Computed values

CCSD(T)//PBE0-D3(BJ) predicts that the gas-phase reaction Ir(MeCp)(chd) + NH3 → Ir(NH2)(chd) + MeCpH (chd: 1,3-cyclohexadiene) (remark: not checked against measurements) has a ΔH_rxn at 298 K of 193.6 kJ mol⁻¹.

ωB97M-V/SMD//B3LYP-D4 predicts that the aqueous cleavage of the Ge-Si bond of GeH(GeH3)(SiH3)-SiH3 (a cluster model of SiGe) by HF2⁻ (3 further explicit waters, etchant at 1 mol/L, direct path with no adduct) (remark: this method missed its lab check) has an E_el(reactant complex) − E_el(separated reactants) of -24.3 kJ mol⁻¹, an electronic energy of the transition state relative to the separated reactants (Si-F forms, Ge-F forms, Ge-Si breaks and H transfer) of 125.9 kJ/mol and an electronic energy of the product complex relative to the isolated reactants of -24.7 kJ mol⁻¹.

r2SCAN-D4/SMD//B3LYP-D4 gives Si nitride Si-N bond cleavage by F⁻ (Si(NH2)3-NHSiF3 cluster, water as solvent) (with 3 extra explicit water molecules and 1 M etchant, via an associative route) (remark: this method missed its lab check) a G(reactant complex) − G(separated reactants) at 25 °C of 18.1 kJ mol⁻¹, a Gibbs free energy of the first transition state (Si-F bond formation) relative to the separated reactants at 25 °C of 48.9 kJ mol⁻¹, a ΔG(separated reactants → intermediate adduct) at 25 °C of 32.0 kJ mol⁻¹, a ΔG of TS2 vs. separated reactants (Si–N cleavage, 25 °C) of 70.6 kJ mol⁻¹ and a ΔG of the product complex vs. separated reactants (25 °C) of 7.8 kJ mol⁻¹.

rev-vdW-DF2 gives cyclo-CCCH2CH2CHCHCHCH2 adsorbed on Rh(211) an adsorbate net charge from Bader charge analysis of -0.37 e, a work function shift on adsorption at 1 adsorbate per 1.07 nm² of -0.88 eV and a highest harmonic wavenumber of the adsorbate of 3022 cm^-1.

HSE06 ΔSCF on r2SCAN+rVV10 geometries predicts that a W atom (in F5W; bonded to 5 F, and to O of the surface) of reacted WF6 (split into F5W (on O) and F (on Si)) on amorphous SiO2 surface with OH at an areal density of 4.1 nm⁻² (coverage = 0.69/nm2) (remark: its lab check passed, but had no case like this; one small patch, and a learned potential made the glass; the surface is metastable, as it has a lower form; its calibration, in a metal, may not carry over; other products may be lower; less sure, as electrons probably drifted into a level that the hole pulls down; functionals disagree widely; less sure for a transition metal in a compound) has a W 4f7/2 BE (vs. E_vac of the adsorbate-free surface, one-point calibration to experiment) of 45.03 eV.

HSE06 on r2SCAN geometries predicts that a Ga atom (neighbours O at 1.81, 1.86, 1.87 and 2.00 Å; nearest metal Ga at 2.88 Å; 2.45 Å from the defect) at an O vacancy (charge +2; the missing O was bonded to 1 In and 2 Ga; nearest metals Ga at 2.4 Å, In at 2.5 Å, Ga at 2.9 Å, Ga at 2.9 Å and Ga at 3.3 Å) in amorphous In-Ga-Zn oxide (In:Ga:Zn = 1:4:1) (remark: such values missed their lab check; a learned potential made the glass) has a ⁷¹Ga quadrupolar coupling constant C_Q of 53.6 MHz and a η_Q of 0.47.

harmonic transition-state theory on r2SCAN+rVV10//rev-vdW-DF2 gives MoO2Br* → MoO2* + Br* on the Si-terminated (10-11) surface of hexagonal MoSi2 (remark: the same calculation in rev-vdW-DF2 missed its lab check on barriers; the surface itself rearranges) a log10 of the reverse rate constant in s⁻¹ at 300 °C, per site at unit coverages of 6.5.

LAK on r2SCAN geometries gives an O atom (neighbours Zn at 1.91 Å (which has 4 O), Zn at 2.06 Å (4 O), In at 2.10 Å (5 O), In at 2.27 Å (6 O); H at 2.20 Å; 2.2 Å from the defect) at interstitial H (charge 0; as H on metal; nearest metals Zn at 1.6 Å, Zn at 1.9 Å, In at 2.4 Å, Zn at 3.1 Å and Zn at 3.2 Å) in amorphous In-Zn-O with In:Zn = 1:1 (remark: a learned potential made the glass; the structure isn't a minimum in HSE06; this form is never the stable one in HSE06) a contact hyperfine parameter for O-17 of -28.8 MHz, an oxygen-17 principal hyperfine parameter A of smallest magnitude of -8.8 MHz, an intermediate-magnitude principal value of the ¹⁷O hyperfine tensor of -9.1 MHz and a largest-magnitude principal value of the ¹⁷O hyperfine tensor of -68.5 MHz.

PBEsol on r2SCAN+rVV10 geometries gives a rutile cell of 8 TiO2 formula units in which 2 Ga and 2 Sb occupy Ti sites (lowest arrangement found, stress-free, space group Cmmm, the ideal rutile cell's axes a ≤ b) (remark: not checked against measurements) a mean Born effective charge Z*_aa of Sb of 5.98 e, a mean Sb BEC along b of 5.98 e, a mean Z*_cc(Sb) of 5.11 e, a mean Born effective charge Z*_aa of O of -2.48 e, a mean O BEC along b of -2.48 e and a mean Z*_cc(O) of -2.94 e.

r2SCAN meta-GGA gives an In atom (bonded to 5 O; to 6 O without the defect; 2.59 Å from the defect) at an O vacancy holding one H (charge +1; as H on metal; the missing O was bonded to 2 In, 1 Ga and 1 Zn; nearest metals Zn at 1.9 Å, In at 2.2 Å, Ga at 2.4 Å, In at 2.6 Å and Zn at 3.1 Å) in amorphous In-Ga-Zn-O (In:Ga:Zn = 2:1:2) (remark: such values missed their lab check, which had only other elements; a learned potential made the glass) a ¹¹⁵In quadrupolar coupling constant C_Q of 196 MHz and a η_Q of 0.68.

scalar-relativistic PBE0 predicts that a single gas-phase pair of neutral Hg atoms (lowest electronic state found, head-on collision, vs. center-of-mass energy) (remark: not checked against measurements) has a minimum interatomic separation R_min in a collision at 1 eV of 2.436 Å, a minimum interatomic separation R_min in a collision at 3 eV of 2.179 Å, a minimum interatomic separation R_min in a collision at 10 eV of 1.892 Å, a minimum interatomic separation R_min in a collision at 30 eV of 1.627 Å, a minimum interatomic separation R_min in a collision at 100 eV of 1.329 Å and a minimum interatomic separation R_min in a collision at 300 eV of 1.064 Å.

PBE0-D3(BJ) predicts that gaseous ScCl2(OSiMe3) has a permanent dipole moment of 3.10 D, a highest occupied molecular orbital eigenvalue, ε_HOMO of -8.38 eV, a calculated HOMO-LUMO separation of 5.85 eV, an E_ZPVE of 308.4 kJ mol⁻¹, a molar entropy under standard conditions of pressure, 298 K of 501 J/(mol K) and a harmonic wavenumber of the most intense infrared absorption of 995 cm^-1.

r2SCAN+rVV10//rev-vdW-DF2 predicts that cleavage of chlorine from surface-bound SiHCl3, with SiHCl2 and Cl both staying adsorbed, on CoSi2(111) terminated by silicon (remark: not checked against measurements) has a Δ_rE for separately adsorbed species of -0.96 eV.

HSE06 on r2SCAN geometries gives an O atom (bonded to 1 In, 1 Ga and 1 Zn; 2.84 Å from the defect) at an O vacancy holding one H (charge +1; as H on metal; the missing O was bonded to 1 In, 1 Ga and 1 Zn; nearest metals Ga at 1.5 Å, Zn at 2.4 Å, In at 3.3 Å, Zn at 3.4 Å and Zn at 3.4 Å) in low-density a-InGaZnO4 (ρ = 5.24 g/cm³) (remark: such values missed their lab check; a learned potential made the glass) a C_Q(¹⁷O) of 5.74 MHz.

rev-vdW-DF2//r2SCAN+rVV10 gives the etch reaction 1/2 Al2O3(s) + 3 HCl(g) + TMEDA(g) → AlCl3(TMEDA)(g) + 1.5 H2O(g) (TMEDA = tetramethylethylenediamine) of bulk Al2O3 [R-3c] (remark: only r2SCAN+rVV10 has a lab check's verdict) an overall reaction energy per atom removed of -0.34 eV.

r2SCAN meta-GGA gives Si-site As impurity at the basal 90° Shockley partial dislocation with C core in carborundum [P6_3mc] (4H polytype, Burgers vector 1/3⟨1-100⟩, line along ⟨11-20⟩, glide plane (0001), core structure: glide set, with the double-period reconstruction, one defect per 12.3 Å of line) (remark: not checked against measurements) a (+1/-1) transition level above the bulk valence band maximum for the defect at the dislocation core of 1.95 eV.

B2GP-PLYP-D3(BJ)//ωB97X-D3(BJ) predicts that gaseous SF6 (name: sulfur hexafluoride) (remark: not checked against measurements) has an ionisation energy (vertical) of 15.30 eV, an ionization energy (adiabatic, cation in loosely held pieces) of 13.86 eV and a VDE of the anion of 3.63 eV.

RPBE ΔSCF on r2SCAN+rVV10 geometries gives a Cl atom (bonded to Ta, and to 2 Ru of the surface; one of 2 alike) of intact adsorbed TaCl5 on adsorbate-free Ru (0001) facet (coverage = 0.99/nm2) (remark: its lab check passed, but had no case like this) a Cl 2p3/2 core-level binding energy relative to E_F (calibrated against one experimental peak) of 199.00 eV.

ωB97M-V//r2SCAN+rVV10 predicts that the reaction Zr(CH3)3* + F* + Al(CH3)3(g) → Zr(CH3)4* + AlF(CH3)2(g) at the added Zr atom (originally bonded to 6 F) on β-ZrF4(100) with one ZrF4 adunit (1.54 nm² surface cell) (remark: not checked against measurements) has a reaction energy for uptake of the ligand of 0.76 eV.

HSE06 on r2SCAN geometries gives an In atom (neighbours O at 2.02, 2.11, 2.17, 2.17 and 2.39 Å; nearest metal In at 3.14 Å; 4.36 Å from the defect) at an O vacancy holding one H (charge 0; as H on metal; the missing O was bonded to 3 In and 1 Zn; nearest metals Ga at 1.7 Å, In at 1.8 Å, In at 2.3 Å, Zn at 2.9 Å and In at 3.6 Å) in amorphous In-Ga-Zn-O (In:Ga:Zn = 2:1:1) (remark: not checked against measurements; a learned potential made the glass; this method's Ga and In couplings were 30 to 70% too small in two measured radicals; the isotropic part lacks core polarization; this form is never the stable one in HSE06) a ¹¹⁵In Fermi contact hyperfine coupling of 115 MHz, a weakest principal hyperfine coupling to the indium-115 nucleus of 112 MHz, a ¹¹⁵In hyperfine interaction along the principal axis of second-strongest coupling of 113 MHz and a strongest principal hyperfine coupling to the indium-115 nucleus of 119 MHz.

r2SCAN meta-GGA predicts that wurtzite AlN alloyed with Mg and Ti at 8.33% and 8.33% of the cation sites, respectively ((0001) film, in-plane biaxial strain -3%, a single quasi-random Al40Mg4Ti4N48 configuration) (remark: the same calculation in r2SCAN+rVV10 missed its lab check) has a kt² of 3.5 %.

r2SCAN-D4//ωB97X-D3(BJ) predicts that dissociative ionization of gas-phase TiF4(CO) by electron impact to give TiF3(CO)⁺ + F + 2e⁻ (remark: not checked against measurements) has a thermochemical onset at 0 K of 13.69 eV.

G₀W₀@r2SCAN + r2SCAN relaxation energies gives interstitial B in α-trisilicon tetranitride (remark: a lower state may be missing; the guest may have taken a host atom's site; the host's gap may be too narrow; not converged with the cell's size; not checked against measurements) a transition level ε(2+/+) measured from the VBM of 2.23 eV and a transition level ε(+/-) measured from the VBM of 4.01 eV.

rev-vdW-DF2 on r2SCAN+rVV10 geometries predicts that the reaction Si-CH3 + H2 → Si-H + CH4 of one molecule with one Si-CH3 bond in Si22C22O33H66 supercell representing low-k OSG (SiCOH) with one terminal methyl per Si (a single 1.85 Å bond, picked for its low TS energy, between the attacked Si (bound to 2 O, 2 C) and the leaving C (bound to 3 H, 1 Si, angles to the bond 111°, 111°, 113°)) (remark: not checked against measurements; the glass is a bond-switching model) has an encounter complex energy relative to the infinitely separated molecule and glass of -0.10 eV.